Calculated properties

VCuAl in P4/nmm by HSE → theoretical band gap 0.0 eV